Relaxed structures from a DFT study of interstitial Cu at the Ga core of the Frank partial of vacancy type in GaAs (F-43m)

They can include metastable forms and reference structures, such as a clean host or a free molecule. Learned potentials proposed many of the starting structures, and made any amorphous part.

The defect in the dipole's cell (As308CuGa308, charge -1), relaxed in r2SCAN:
617
Lattice="21.3215 -21.2769 -1.8854 20.0624 21.2769 1.9412 0 0 16.0337" pbc="T T T"
As 23.964 -11.876 0.048
Ga 26.283 -11.044 0.027
As 26.282 -8.588 0.032
Ga 28.532 -7.628 0.003
As 33.073 -7.464 0.026
Ga 7.862 -6.636 0.041
As 28.467 -5.22 0.026
Ga 24.009 -4.538 0.041
As 7.913 -4.166 0.03
Ga 30.549 -3.978 -0.011
As 35.255 -3.715 -0.014
Ga 10.276 -3.612 -0.034
Ga 3.344 -2.956 0.027
As 24.116 -2.105 0.039
Ga 29.598 -1.72 0.03
Ga 26.389 -1.231 0.018
As 3.492 -0.47 0.04
As 37.697 -0.357 0.044
As 19.102 -18.341 0.088
Ga 21.487 -17.581 0.091
As 21.579 -15.116 0.07
Ga 23.935 -14.339 0.058
Ga 16.945 -14.095 0.075
As 16.999 -11.629 0.069
Ga 19.345 -10.944 0.063
Ga 12.427 -10.396 0.076
As 19.378 -8.494 0.061
As 12.444 -7.941 0.088
Ga 21.701 -7.751 0.051
Ga 14.813 -7.384 0.057
Ga 35.267 -6.222 0.052
As 21.708 -5.305 0.052
As 14.847 -4.954 0.059
Ga 17.193 -4.325 0.065
Ga 37.598 -2.865 0.061
As 17.25 -1.907 0.087
Ga 19.565 -1.172 0.066
Ga 12.704 -0.592 0.092
Ga 14.96 2.117 0.215
As 12.604 1.739 0.868
Ga 9.474 7.569 1.785
As 7.358 6.184 1.937
As 14.095 7.652 1.922
As 9.537 10.024 1.873
As 16.305 11.027 1.946
Ga 11.692 11.337 1.91
Ga 27.456 -14.292 2.033
As 27.47 -11.792 2.038
Ga 29.685 -10.632 2.01
As 29.751 -8.175 2.029
Ga 25.148 -7.766 2.04
Ga 31.89 -6.823 2.039
As 25.142 -5.315 2.045
Ga 27.4 -4.386 2.038
As 31.886 -4.328 2.037
As 4.502 -3.832 2.029
Ga 6.89 -3.163 2.031
As 27.736 -1.959 2.034
Ga 23.002 -1.249 2.046
As 7.17 -0.649 2.021
As 34.09 -0.309 2.043
Ga 4.808 0.318 2.018
Ga 38.94 0.452 2.04
Ga 31.894 0.993 2.024
As 22.994 1.179 2.043
Ga 25.304 1.95 2.031
As 4.966 2.82 2.008
As 32.16 3.483 2.018
Ga 7.373 3.609 2.015
Ga 34.544 4.045 2.023
As 25.305 4.359 2.021
As 18.541 4.523 2.041
Ga 27.65 4.928 2.018
Ga 20.829 5.304 2.024
As 34.649 6.531 2.013
As 27.725 7.363 2.003
As 20.846 7.743 1.99
Ga 30.102 7.873 2.008
Ga 23.16 8.481 1.994
Ga 16.338 8.587 1.96
As 30.122 10.329 1.998
As 23.186 10.925 1.98
Ga 25.525 11.607 1.987
Ga 18.608 11.871 1.962
As 25.56 14.055 1.975
As 18.63 14.325 1.952
Ga 20.968 15.106 1.964
As 21.037 17.566 1.955
As 22.676 -18.407 2.1
Ga 17.939 -17.485 2.092
As 25.115 -15.148 2.065
As 18.062 -15.005 2.079
Ga 20.422 -14.274 2.076
As 20.477 -11.811 2.066
As 13.544 -11.328 2.07
Ga 22.813 -11.043 2.055
Ga 15.897 -10.711 2.072
As 22.838 -8.585 2.053
As 15.92 -8.261 2.073
As 8.956 -7.561 2.053
Ga 18.268 -7.619 2.066
Ga 11.305 -6.957 2.062
As 18.294 -5.182 2.07
As 11.323 -4.473 2.067
Ga 20.609 -4.451 2.058
Ga 13.732 -4.11 2.064
Ga 34.122 -3.02 2.056
As 20.694 -2.015 2.06
As 13.709 -1.716 2.073
Ga 16.087 -1.074 2.079
As 16.261 1.317 2.091
Ga 18.528 2.094 2.06
Ga 13.997 5.26 2.125
As 11.572 4.744 2.534
As 12.748 1.5 3.384
As 10.85 6.881 3.66
Ga 12.9 8.277 3.904
As 12.894 10.706 3.922
As 15.145 14.246 3.936
As 17.503 17.6 3.944
As 19.963 20.876 3.946
Ga 26.274 -11.041 4.044
As 26.279 -8.581 4.047
As 12.445 -7.929 4.043
Ga 28.514 -7.587 4.028
As 33.079 -7.485 4.046
As 28.496 -5.19 4.041
Ga 30.559 -3.894 4.034
Ga 3.352 -2.959 4.027
Ga 29.559 -1.704 4.004
Ga 26.376 -1.242 4.043
As 3.499 -0.474 3.998
Ga 1.156 0.395 3.992
As 30.543 0.5 4.031
Ga 35.368 0.529 4.039
As 26.402 1.142 4.044
Ga 21.866 2.018 4.048
Ga 15.045 2.111 4.026
As 8.554 2.616 4.043
As 35.621 3.063 4.033
Ga 3.744 3.651 3.994
As 28.739 4.115 4.04
As 21.918 4.453 4.035
Ga 31.126 4.48 4.036
Ga 24.225 5.192 4.041
Ga 17.435 5.347 4.043
As 31.209 6.941 4.016
Ga 33.572 7.489 4.019
As 24.273 7.622 3.999
As 17.44 7.779 3.983
Ga 26.612 8.278 3.986
Ga 19.736 8.587 3.995
As 26.64 10.713 3.984
As 19.747 11.035 3.972
Ga 29.013 11.256 3.999
Ga 15.132 11.773 3.951
Ga 22.073 11.799 3.981
As 22.117 14.255 3.969
Ga 24.469 14.971 3.981
Ga 17.46 15.131 3.956
Ga 19.866 18.397 3.958
As 19.105 -18.344 4.101
Ga 21.49 -17.584 4.105
As 21.578 -15.119 4.083
Ga 23.933 -14.342 4.073
Ga 16.942 -14.103 4.081
As 23.959 -11.877 4.062
As 16.998 -11.637 4.073
Ga 19.344 -10.948 4.071
Ga 12.433 -10.384 4.058
As 19.378 -8.497 4.068
Ga 21.701 -7.754 4.059
Ga 14.81 -7.365 4.082
Ga 7.855 -6.631 4.057
Ga 35.285 -6.285 4.06
As 21.707 -5.309 4.061
As 14.837 -4.928 4.092
Ga 24.008 -4.543 4.052
Ga 17.188 -4.322 4.074
As 7.899 -4.158 4.06
As 35.297 -3.758 4.086
Ga 37.648 -2.855 4.064
As 24.104 -2.11 4.055
As 17.249 -1.903 4.064
Ga 19.564 -1.165 4.054
Ga 12.709 -0.784 4.133
As 37.714 -0.355 4.053
Ga 8.245 0.115 4.145
As 19.566 1.265 4.089
As 15.173 4.503 4.086
Ga 10.266 -3.636 4.174
Ga 11.029 3.092 4.249
As 10.352 -1.218 4.814
Ga 28.618 1.821 4.796
Ga 9.559 7.327 5.785
As 9.598 9.872 5.83
As 7.346 6.147 5.899
As 13.996 7.52 5.938
Ga 11.692 11.302 5.927
Ga 27.492 -14.31 6.046
As 27.488 -11.804 6.035
Ga 29.718 -10.668 5.957
As 29.775 -8.192 6.004
Ga 31.899 -6.788 6.04
Ga 27.412 -4.379 6.048
As 31.89 -4.275 6.044
As 4.47 -3.847 6.039
As 27.755 -1.952 6.043
As 34.133 -0.337 6.047
Ga 4.662 0.339 6.028
Ga 31.94 0.867 6.036
As 22.948 1.168 6.05
Ga 25.23 1.909 6.038
As 4.949 2.822 5.997
As 32.156 3.414 6.027
Ga 7.373 3.601 6.016
Ga 34.528 4.028 6.036
As 25.345 4.34 6.026
Ga 27.675 5.06 6.022
Ga 20.812 5.293 6.04
As 34.646 6.518 6.025
As 27.71 7.459 6.009
As 20.859 7.734 5.996
Ga 30.106 7.887 6.013
Ga 16.252 8.513 5.979
Ga 23.17 8.482 6.001
As 30.129 10.341 6.005
As 23.188 10.923 5.987
As 16.284 10.973 5.96
Ga 25.531 11.588 5.994
Ga 18.591 11.843 5.974
As 25.56 14.041 5.987
As 18.627 14.305 5.961
Ga 20.967 15.096 5.971
As 21.044 17.559 5.961
As 22.689 -18.406 6.113
Ga 17.932 -17.49 6.101
As 25.134 -15.148 6.074
As 18.057 -15.008 6.088
Ga 20.416 -14.275 6.085
As 20.475 -11.811 6.076
As 13.533 -11.306 6.075
Ga 22.809 -11.041 6.066
Ga 15.895 -10.724 6.077
As 22.838 -8.583 6.063
As 15.921 -8.28 6.074
Ga 25.148 -7.76 6.052
As 8.97 -7.567 6.058
Ga 18.265 -7.624 6.073
Ga 11.354 -7.085 6.075
As 25.151 -5.31 6.054
As 18.287 -5.19 6.075
As 11.408 -4.658 6.082
Ga 20.6 -4.457 6.065
Ga 13.744 -4.007 6.099
Ga 6.835 -3.164 6.062
Ga 34.074 -2.957 6.067
As 20.662 -2.023 6.067
As 13.857 -1.564 6.14
Ga 22.975 -1.259 6.056
Ga 16.207 -1.032 6.086
As 6.923 -0.634 6.082
Ga 38.957 0.449 6.06
As 16.061 1.37 6.132
Ga 18.393 2.109 6.077
As 18.512 4.534 6.067
Ga 13.9 5.073 6.073
As 12.109 3.429 6.384
As 10.382 -1.182 7.34
Ga 28.62 1.825 7.271
As 10.704 6.86 7.842
Ga 12.834 8.196 7.937
As 12.878 10.654 7.938
Ga 26.287 -11.039 8.044
As 26.291 -8.582 8.048
Ga 28.541 -7.617 8.025
As 28.515 -5.209 8.037
As 7.914 -4.166 8.047
Ga 10.277 -3.612 7.984
Ga 3.353 -2.956 8.045
Ga 26.38 -1.234 8.043
Ga 8.332 0.211 7.962
Ga 1.157 0.397 8.035
As 30.541 0.5 8.037
As 26.405 1.149 8.032
As 8.584 2.824 8.044
As 35.616 3.046 8.037
Ga 3.765 3.653 8.004
As 28.738 4.123 8.009
As 21.925 4.451 8.039
Ga 31.128 4.48 8.017
Ga 24.23 5.19 8.013
As 31.209 6.942 8.015
Ga 33.568 7.505 8.021
As 24.27 7.622 8.011
As 17.451 7.775 7.979
Ga 26.61 8.275 8.03
Ga 19.743 8.583 7.99
As 26.637 10.709 8.01
As 19.75 11.029 7.978
Ga 29.007 11.254 8.007
Ga 15.116 11.747 7.958
Ga 22.073 11.793 7.988
As 15.147 14.229 7.955
As 22.111 14.247 7.978
Ga 24.458 14.96 7.985
Ga 17.465 15.124 7.963
As 17.51 17.597 7.958
Ga 19.879 18.399 7.965
As 19.994 20.879 7.956
As 19.103 -18.344 8.106
Ga 21.487 -17.581 8.109
As 21.58 -15.116 8.087
Ga 23.937 -14.337 8.075
Ga 16.944 -14.096 8.091
As 23.967 -11.873 8.065
As 16.999 -11.63 8.085
Ga 19.345 -10.945 8.079
Ga 12.427 -10.395 8.092
As 19.377 -8.495 8.077
As 12.443 -7.941 8.104
Ga 21.699 -7.751 8.067
As 33.071 -7.458 8.053
Ga 14.812 -7.384 8.074
Ga 7.862 -6.636 8.058
Ga 35.281 -6.267 8.07
As 21.705 -5.306 8.067
As 14.845 -4.954 8.076
Ga 24.006 -4.541 8.055
Ga 17.191 -4.324 8.082
Ga 30.567 -3.893 8.061
As 35.281 -3.741 8.067
Ga 37.639 -2.86 8.074
As 24.108 -2.107 8.054
As 17.248 -1.907 8.104
Ga 29.56 -1.705 8.053
Ga 19.562 -1.171 8.084
Ga 12.704 -0.592 8.109
As 3.496 -0.47 8.057
As 37.709 -0.358 8.065
Ga 35.355 0.508 8.068
As 19.572 1.26 8.052
Ga 21.87 2.017 8.055
As 15.115 4.518 8.116
Ga 17.391 5.347 8.077
Ga 14.96 2.116 8.232
Ga 10.73 4.358 8.158
As 12.604 1.738 8.885
Ga 9.474 7.569 9.802
As 14.097 7.648 9.94
As 9.534 10.026 9.892
Ga 11.689 11.334 9.93
Ga 29.688 -10.623 10.032
As 29.763 -8.164 10.047
Ga 27.408 -4.386 10.036
As 4.503 -3.833 10.049
Ga 6.89 -3.163 10.05
As 27.742 -1.958 10.045
As 7.171 -0.65 10.038
Ga 4.809 0.318 10.037
Ga 31.89 0.987 10.047
Ga 25.306 1.95 10.048
As 4.966 2.82 10.026
As 32.159 3.479 10.036
Ga 7.373 3.61 10.033
Ga 34.542 4.044 10.034
As 25.305 4.359 10.037
Ga 27.65 4.928 10.033
Ga 20.829 5.304 10.041
As 7.359 6.185 9.954
As 34.648 6.531 10.025
As 27.724 7.363 10.018
As 20.847 7.743 10.008
Ga 30.101 7.873 10.018
Ga 23.161 8.481 10.012
Ga 16.342 8.578 9.978
As 30.121 10.33 10.012
As 23.187 10.925 9.998
As 16.312 11.016 9.966
Ga 25.525 11.608 10.003
Ga 18.614 11.864 9.979
As 25.561 14.055 9.993
As 18.639 14.318 9.971
Ga 20.976 15.104 9.981
As 21.049 17.564 9.974
As 22.675 -18.408 10.118
Ga 17.94 -17.48 10.108
As 25.115 -15.147 10.082
As 18.064 -15.001 10.095
Ga 20.423 -14.272 10.092
Ga 27.457 -14.289 10.05
As 20.479 -11.808 10.082
As 27.473 -11.788 10.055
As 13.545 -11.325 10.085
Ga 22.814 -11.041 10.071
Ga 15.898 -10.709 10.088
As 22.839 -8.584 10.068
As 15.921 -8.259 10.089
Ga 25.15 -7.764 10.054
As 8.956 -7.561 10.07
Ga 18.268 -7.618 10.082
Ga 11.306 -6.957 10.079
Ga 31.901 -6.784 10.069
As 25.147 -5.314 10.053
As 18.293 -5.182 10.086
As 11.322 -4.474 10.085
Ga 20.607 -4.45 10.074
As 31.893 -4.28 10.069
Ga 13.732 -4.11 10.082
Ga 34.101 -2.98 10.105
As 20.692 -2.015 10.076
As 13.709 -1.716 10.091
Ga 23.001 -1.249 10.063
Ga 16.087 -1.074 10.097
As 34.073 -0.316 10.057
Ga 38.942 0.448 10.075
As 22.995 1.179 10.059
As 16.261 1.316 10.108
Ga 18.528 2.094 10.078
As 18.541 4.523 10.059
Ga 13.997 5.257 10.143
As 11.572 4.744 10.552
As 12.748 1.5 11.402
As 10.85 6.881 11.678
Ga 12.899 8.277 11.92
As 12.894 10.706 11.939
Ga 28.51 -7.587 12.041
As 28.484 -5.192 12.044
Ga 3.345 -2.959 12.045
As 3.498 -0.475 12.015
Ga 1.155 0.394 12.012
Ga 35.367 0.545 12.033
Ga 15.045 2.111 12.044
As 35.622 3.075 12.04
Ga 3.743 3.652 12.011
Ga 31.123 4.498 12.043
As 31.209 6.953 12.028
Ga 33.574 7.492 12.033
As 24.273 7.623 12.016
As 17.441 7.778 12.005
Ga 26.612 8.279 12.001
Ga 19.736 8.587 12.014
As 26.64 10.714 12.001
As 19.748 11.035 11.993
Ga 29.014 11.256 12.014
Ga 15.134 11.771 11.965
Ga 22.073 11.798 11.999
As 15.148 14.24 11.961
As 22.117 14.255 11.99
Ga 24.469 14.971 11.999
Ga 17.461 15.13 11.968
As 17.506 17.598 11.965
Ga 19.866 18.395 11.97
As 19.966 20.875 11.963
As 19.101 -18.345 12.116
Ga 21.485 -17.585 12.121
As 21.578 -15.119 12.1
Ga 23.932 -14.342 12.09
Ga 16.946 -14.096 12.097
As 23.958 -11.877 12.078
As 17.001 -11.631 12.09
Ga 26.272 -11.041 12.06
Ga 19.347 -10.944 12.087
Ga 12.434 -10.383 12.074
As 26.277 -8.583 12.06
As 19.379 -8.495 12.084
As 12.446 -7.929 12.06
Ga 21.703 -7.752 12.074
As 33.089 -7.47 12.064
Ga 14.811 -7.364 12.1
Ga 7.854 -6.632 12.074
Ga 35.282 -6.207 12.059
As 21.71 -5.307 12.075
As 14.838 -4.928 12.109
Ga 24.011 -4.542 12.061
Ga 17.189 -4.321 12.092
As 7.898 -4.159 12.079
Ga 30.559 -3.92 12.088
As 35.246 -3.718 12.131
Ga 37.58 -2.885 12.062
As 24.112 -2.109 12.067
As 17.25 -1.903 12.082
Ga 29.587 -1.711 12.058
Ga 19.565 -1.165 12.072
Ga 26.386 -1.24 12.06
Ga 12.709 -0.784 12.15
As 37.702 -0.369 12.067
As 30.554 0.505 12.062
As 26.406 1.144 12.06
As 19.567 1.265 12.107
Ga 21.867 2.018 12.064
As 8.553 2.615 12.061
As 28.739 4.118 12.055
As 15.174 4.502 12.104
As 21.919 4.453 12.052
Ga 24.226 5.192 12.057
Ga 17.435 5.346 12.062
Ga 10.266 -3.637 12.192
Ga 8.245 0.115 12.163
Ga 11.029 3.093 12.267
As 10.352 -1.218 12.831
Ga 28.623 1.823 12.809
Ga 9.558 7.332 13.802
As 9.601 9.876 13.848
As 7.347 6.147 13.916
Ga 11.692 11.321 13.94
Ga 29.712 -10.675 13.973
As 29.764 -8.205 14.017
As 31.948 -4.319 14.036
Cu 34.084 -2.971 14.047
As 34.141 -0.318 14.035
Ga 4.661 0.339 14.045
Ga 31.99 0.941 14.038
As 4.949 2.821 14.014
As 32.154 3.464 14.042
Ga 7.372 3.602 14.033
Ga 34.535 4.04 14.05
As 25.346 4.341 14.043
Ga 27.675 5.064 14.036
As 34.651 6.528 14.04
As 13.995 7.522 13.954
As 27.71 7.462 14.025
As 20.859 7.735 14.014
Ga 30.105 7.891 14.03
Ga 16.25 8.519 13.997
Ga 23.17 8.482 14.018
As 30.13 10.344 14.022
As 23.188 10.924 14.005
As 16.28 10.981 13.98
Ga 25.53 11.588 14.012
Ga 18.587 11.849 13.991
As 25.559 14.041 14.006
As 18.619 14.31 13.982
Ga 20.96 15.098 13.988
As 21.036 17.56 13.98
As 22.686 -18.407 14.129
Ga 17.936 -17.479 14.116
As 25.132 -15.15 14.09
As 18.061 -15 14.104
Ga 20.419 -14.271 14.101
Ga 27.489 -14.313 14.063
As 20.476 -11.808 14.092
As 27.484 -11.809 14.052
As 13.535 -11.305 14.093
Ga 22.81 -11.04 14.082
Ga 15.897 -10.722 14.094
As 22.837 -8.582 14.079
As 15.923 -8.278 14.092
Ga 25.146 -7.762 14.066
As 8.97 -7.568 14.076
Ga 18.268 -7.623 14.09
Ga 11.355 -7.086 14.092
Ga 31.873 -6.795 14.052
As 25.142 -5.311 14.067
As 18.291 -5.188 14.092
As 11.409 -4.658 14.099
Ga 20.605 -4.457 14.081
Ga 27.4 -4.381 14.05
Ga 13.744 -4.007 14.116
As 4.465 -3.848 14.057
Ga 6.831 -3.164 14.079
As 20.668 -2.023 14.083
As 27.752 -1.957 14.057
Ga 22.983 -1.26 14.071
Ga 16.208 -1.032 14.103
As 6.921 -0.634 14.099
Ga 38.945 0.444 14.072
As 22.95 1.168 14.065
As 16.062 1.37 14.149
Ga 25.231 1.91 14.053
Ga 18.394 2.109 14.095
As 18.512 4.535 14.086
Ga 13.9 5.075 14.089
Ga 20.813 5.293 14.057
As 13.858 -1.564 14.157
As 12.11 3.43 14.401
Ga 28.611 1.835 15.282
As 10.382 -1.182 15.357
Ga 32.66 -1.985 15.759
As 10.705 6.862 15.858
As 12.877 10.66 15.949
Ga 8.331 0.212 15.978
Ga 1.152 0.395 16.048
As 30.545 0.522 16.035
Ga 35.35 0.541 16.043
As 26.403 1.152 16.049
Ga 3.762 3.651 16.02
As 28.737 4.13 16.025
Ga 31.124 4.498 16.039
Ga 24.231 5.19 16.03
As 31.209 6.954 16.036
Ga 33.571 7.506 16.039
As 24.271 7.621 16.028
As 17.448 7.779 15.997
Ga 12.833 8.203 15.951
Ga 26.61 8.275 16.048
Ga 19.741 8.586 16.007
As 26.637 10.709 16.027
As 19.747 11.033 15.996
Ga 29.008 11.253 16.025
Ga 15.107 11.775 15.972
Ga 22.07 11.795 16.005
As 22.106 14.249 15.996
As 15.126 14.256 15.964
Ga 24.454 14.96 16.003
Ga 17.445 15.138 15.981
As 17.482 17.608 15.968
Ga 19.853 18.398 15.98
As 19.986 20.878 15.97
As 19.573 1.259 16.069
Ga 21.871 2.016 16.071
As 8.584 2.824 16.06
As 35.622 3.07 16.057
As 15.115 4.52 16.133
As 21.927 4.45 16.055
Ga 17.39 5.35 16.094
Ga 10.73 4.359 16.174
